* rhombohedral ReSSe (space group R3m, #160), at the lattice parameters of WSSe: LDA (VWN) DOS within ~0.2 eV of EF 0.880 states/eV per atom, Fermi-surface average of vF 2.751 10⁵ m/s
* trigonal TaSiC2 (space group P3m1, #156): r²SCAN DOS within ~0.2 eV of EF 0.496 states/eV per atom, Fermi-surface average of vF 3.230 10⁵ m/s